DFT results

| crystal | case | functional | remark | result |
|---|---|---|---|---|
| OH adsorbed on Rh(111) precovered with 1.3 acac per nm² | 1.57 nm² cell, acac: acetylacetonate | optB88-vdW//rev-vdW-DF2 | the same calculation in rev-vdW-DF2 missed its lab check on clean surfaces | formation energy (reference species: H2O(g), H2(g)) -0.19 eV |
| Rh(cyclo[CCHCHCHCH]) adsorbed on Al/Rh-terminated RhAl(110) precovered with 2.0 Al(CH3) per nm² | 1.01 nm² cell | r²SCAN+rVV10//rev-vdW-DF2 | the same calculation in rev-vdW-DF2 missed its lab check on clean surfaces; an adsorbed state may be short-lived | formation energy, ΔE_form, using solid Rh, CH4 gas and H2 gas as references 5.69 eV; E_ads − E_ads(clean surface), positive if weaker -1.23 eV |
| fluorine incorporated in place of oxygen in an amorphous oxide of In, Ga and Zn in the atomic ratio 1:3:6 | n-type limit (EF at the CBM), chemical potentials set by ½F2 and ½O2, original first shell of the O site: Ga at 1.83 Å, Zn at 1.94, 1.94 and 2.40 Å | HISS | a learned potential made the glass; not checked against measurements; one site in one model | energy of formation for charge state +1 -0.17 eV |
| interstitial H in amorphous In-Al-Zn-O with an In:Al:Zn atomic ratio of 3:1:2 | mean across 6 OH sites, each with 2 In and 1 Zn next to its O, Fermi level at the bottom of the conduction band, with respect to ½H2 | HSE | a learned potential made the glass; not checked against measurements | energy of formation for charge state +1 -0.71 eV |
| CHOH adsorbed on I-precovered Mo(110) with 5.3 I atoms per nm² | 1.12 nm² surface supercell | rev-vdW-DF2 | this method missed its lab check on clean surfaces | reaction energy to form it from the gases CH4, H2O and H2 1.61 eV |
| zinc interstitial near the heterointerface of an amorphous Al2O3 film on amorphous InGaZn4O7 | 1.9 Å into the amorphous InGaZn4O7 from interface 1, bonded to 4 O at charge +2, Fermi level at the VBM of amorphous InGaZn4O7, against hcp Zn | HISS | one site in one model; includes a wider rearrangement of the stack; the defect moves or rebonds away from this site; a hybrid's energy for a metal is a doubtful reference; not checked against measurements | formation energy for a defect charge of +2 -5.65 eV |
| chlorine interstitial (Cl_i) in amorphous Ga-Zn oxide with Ga:Zn = 2:1 | site where it sits as a chloride ion in charge state -1, Cl bonded to two Zn atoms at 2.31 and 2.40 Å, EF at the CBM, relative to ½Cl2 | HSE06 (relaxed in HSE06) | a learned potential made the glass; not checked against measurements; one site in one model | energy of formation for charge state -1 -1.33 eV |
| CHCCHCC adsorbed on Al-terminated NiAl(100) | - | RPBE//rev-vdW-DF2 | the same calculation in rev-vdW-DF2 missed its lab check | formation energy (reference species: CH4(g), H2(g)) 7.30 eV |
| interstitial O near the monoclinic HfO2(001)/amorphous SiO2 interface | 2.1 Å into the monoclinic HfO2 from interface 1, bonded to 1 O at charge +2, bonded to 1 Hf + 2 Si at charge -2, Fermi level at the VBM of monoclinic HfO2, against O2 molecules | r²SCAN | one site in one model; includes a wider rearrangement of the stack; the defect moves or rebonds away from this site; not converged with the cell's size; not checked against measurements | formation energy for a defect charge of 0 0.53 eV; formation energy for a defect charge of -2 3.54 eV |
| CHNH adsorbed on Al/Cu-terminated θ-CuAl2(101) | - | rev-vdW-DF2 | this method missed its lab check | reaction energy to form it from the gases CH4, NH3 and H2 1.40 eV |
| O interstitial near SiO2 on both polar faces of GaN | 0.1 Å into the GaN from interface 1, the Ga face, (0001), of GaN against SiO2, bonded to 2 Si at charge 0, bonded to 2 Ga at charge -2, Fermi level at the VBM of GaN, against O2 molecules | HISS | one site in one model; the defect moves or rebonds away from this site; not checked against measurements | formation energy for a defect charge of 0 0.00 eV |
| Cl on O's site in amorphous In-Ga-Zn oxide (In:Ga:Zn = 5:1:3) | at an O site originally bonded to Zn at 1.99 Å, In at 2.08 Å, Zn at 2.12 Å, In at 2.19 Å, Fermi level at the conduction band minimum, against ½Cl2 and ½O2 | HSE | a learned potential made the glass; not checked against measurements; one site in one model; may include the glass's own relaxation | energy of formation for charge state +1 1.07 eV |
| CCHCHCCHC adsorbed on Al/Ru-terminated RuAl(110) | - | r²SCAN+rVV10//rev-vdW-DF2 | the same calculation in rev-vdW-DF2 missed its lab check; the slab's lower magnetic state isn't used | formation energy (reference species: CH4(g), H2(g)) 7.19 eV |
| V_As near the Al2O3/As-terminated GaAs(001) interface | 6.5 Å into the GaAs from interface 1, the upper As-terminated (001) face of GaAs against Al2O3, at a site bonded to 4 Ga, Fermi level at the VBM of GaAs, against grey As | r²SCAN | one site in one model; not converged with the cell's size; not checked against measurements | formation energy for a defect charge of -1 4.04 eV |
| atomic H adsorbed on Ni/Si-terminated NiSi(111) precovered with 1.3 iPr-amd per nm² | 1.54 nm² cell, iPr-amd: N,N'-diisopropylacetamidinate | rev-vdW-DF2 | this method missed its lab check on clean surfaces | H2(g)-referenced formation energy -0.57 eV |
| near-interface V_O, amorphous HfO2 on 1L WSe2 | molecular O2 reference state, Fermi level at Ev of the WSe2 monolayer, site bonded to 4 Hf lying 4.6 Å into amorphous HfO2 from interface 1 | HSE06+D3(BJ) | one site in one model; not checked against measurements | formation energy for a defect charge of +1 4.71 eV; formation energy for a defect charge of 0 6.26 eV |
| Al(CH3)2(ads) on (Al,Sc)-terminated Al3Sc(111) with Cl preadsorbed at 8.6 nm⁻² | 1.16 nm² surface supercell | rev-vdW-DF2 | this method missed its lab check on clean surfaces; the layer rearranges into a higher form than its reference, and a lower one may exist | formation energy, ΔE_form, using solid Al, CH4 gas and H2 gas as references 0.48 eV |
| interstitial C near the polar-face SiO2/4H-SiC interfaces, model 3 | 0.9 Å into the amorphous SiO2 from interface 1, the Si face, (0001), of 4H-SiC against SiO2, bonded to 1 C + 1 H at charge +2, bonded to 1 C + 1 H + 1 Si at charge -2, Fermi level at the VBM of 4H-SiC, against graphite | HISS | one site in one model; the defect moves or rebonds away from this site; not checked against measurements | formation energy for a defect charge of +2 -0.75 eV; formation energy for a defect charge of +1 -0.13 eV; formation energy for a defect charge of 0 1.21 eV; formation energy for a defect charge of -1 5.14 eV; formation energy for a defect charge of -2 9.58 eV |
| interstitial O in amorphous In-Ga-Zn oxide (In:Ga:Zn = 1:2:1) | at a site where it rests at charge 0 as a peroxide ion, with O bonded to Ga at 1.87 Å, Zn at 2.22 Å, and O bonded to Zn at 1.96 Å, In at 2.15 Å, Fermi level at the conduction band minimum, against ½O2 | HSE06 (relaxed in HSE06) | a learned potential made the glass; not checked against measurements, and a related check on crystals missed; one site in one model; includes a lasting rearrangement of the glass | energy of formation for charge state -1 0.36 eV; energy of formation for charge state -2 -1.17 eV |
| CHOH adsorbed on Ir(211) precovered with 1.6 acac per nm² | 1.82 nm² cell, acac: acetylacetonate | r²SCAN+rVV10//rev-vdW-DF2 | the same calculation in rev-vdW-DF2 missed its lab check on clean surfaces; the layer has a lower arrangement that the search missed; the search may have missed a lower arrangement of the layer | reaction energy to form it from the gases CH4, H2O and H2 0.47 eV |
| N(CH3)2-precovered (3.6 nm⁻²), Al-terminated Al3Ta(110) with adsorbed Al(CH3)2 | 1.4 nm² surface supercell | RPBE//rev-vdW-DF2 | the same calculation in rev-vdW-DF2 missed its lab check on clean surfaces; the layer rearranges into a higher form than its reference, and a lower one may exist | formation energy, ΔE_form, using solid Al, CH4 gas and H2 gas as references 1.93 eV; E_ads − E_ads(clean surface), positive if weaker 0.65 eV |
| CH3O adsorbed on F-precovered Ru(0001) with 11.8 F atoms per nm² | 1.02 nm² surface supercell | rev-vdW-DF2 | this method missed its lab check on clean surfaces | reaction energy to form it from the gases CH4, H2O and H2 0.67 eV; E_ads − E_ads(clean surface), positive if weaker 0.33 eV |
| atomic Mo adsorbed on Si-terminated Mo3Si(110) precovered with 5.9 O per nm² | 1.35 nm² cell | optB88-vdW//rev-vdW-DF2 | the same calculation in rev-vdW-DF2 missed its lab check on clean surfaces; the layer rearranges into a higher form than its reference, and a lower one may exist | formation energy with solid elemental Mo as reference 0.84 eV; E_ads − E_ads(clean surface), positive if weaker -0.35 eV |
| substitutional N on an O site near the amorphous HfO2/amorphous InGaZn4O7 interface | 0.7 Å into the amorphous HfO2 from interface 2, at a site bonded to 3 Hf, Fermi level at the VBM of amorphous InGaZn4O7, against N2 molecules and O2 molecules | HISS | one site in one model; includes a wider rearrangement of the stack; not converged with the cell's size; not checked against measurements | formation energy for a defect charge of +2 -0.01 eV |
| substitutional In on an Hf site near the amorphous HfO2/amorphous In2O3 interface | a-HfO2, 2.2 Å from interface 1, 6-fold O-coordinated site, EF = VBM of a-In2O3, μ referenced to tetragonal In and hcp Hf | r²SCAN | one site in one model; not checked against measurements | formation energy for a defect charge of +1 6.41 eV; formation energy for a defect charge of 0 7.19 eV; formation energy for a defect charge of -1 7.58 eV |
| interstitial H in amorphous SnO2 | mean over sites, Fermi level at the conduction band minimum, against ½H2 | HSE | a learned potential made the glass; not checked against measurements; some of its traps are shallow in r2SCAN, and may ionise in a larger cell | energy of formation for charge state -1 0.20 eV |
| CH3C(CH)NC(CH2)NC(CH2)CH3 on Al/Cu-terminated η2-CuAl(001) (axis setting b < c < a) | - | optB88-vdW//rev-vdW-DF2 | the same calculation in rev-vdW-DF2 missed its lab check | reaction energy to form it from the gases CH4, NH3 and H2 6.79 eV |
| single Ge vacancy in the near-interface region of GeO2 on (001)-oriented Ge | interface 1, 3.5 Å deep in Ge, site with Ge coordination number 4, μe at the VBM of Ge, Ge as the atomic reservoir | r²SCAN | one site in one model; not checked against measurements | formation energy for a defect charge of -3 3.44 eV |
| O_i near the a-Al2O3/bixbyite In2O3(001) interface | 2.7 Å into the amorphous Al2O3 from interface 2, bonded to 1 Al + 1 In + 1 O at charge +2, bonded to 2 Al + 2 In at charge -2, Fermi level at the VBM of bixbyite In2O3, against O2 molecules | HISS | one site in one model; includes a wider rearrangement of the stack; the defect moves or rebonds away from this site; not converged with the cell's size; its depth differs with its charge; not checked against measurements | formation energy for a defect charge of -2 6.86 eV |
| CH3C(CH3)NCCH3 on Al-terminated Ni2Al3(10-11) | - | RPBE//rev-vdW-DF2 | the same calculation in rev-vdW-DF2 missed its lab check | reaction energy to form it from the gases CH4, NH3 and H2 5.36 eV |
| fluorine incorporated in place of oxygen in an amorphous Ga-Zn-O network (Ga-to-Zn ratio of 1 to 1) | in place of an O atom that was bonded to Ga at 1.84 and 1.89 Å and Zn at 1.91 Å, Fermi level at the bottom of the conduction band, with 1/2 F2 and 1/2 O2 as references | HSE06 (relaxed in HSE06) | a learned potential made the glass; not checked against measurements; one site in one model; includes a lasting rearrangement of the glass | energy of formation for charge state +1 -0.06 eV |
| Ti(C6H6)* on TiSi2(131) (C54 phase, Si/Ti termination, cell with a < b < c) | - | rev-vdW-DF2 | this method missed its lab check | formation energy, ΔE_form, using solid Ti, CH4 gas and H2 gas as references 4.26 eV |